When VSnS4 in P2/m is calculated with DFT-LDA, the net spin moment is 0.08 μB/atom.
We ran PBE+D3(BJ) on trigonal VSnSe2S2 in P3m1 (periodic 2/2 multilayer) and found that its net spin moment is 0.17 μB/atom.